{"compound": "rutile-type SiO2", "method": "DFT-PBE", "relative energy vs. the C2 polymorph [meV/atom]": 162.5}